Computed values

We ran r²SCAN on the Σ55 (9-52)[11-2] symmetric tilt grain boundary in bcc Nb and found that its minimum Nb-Nb distance is 2.52 angstrom.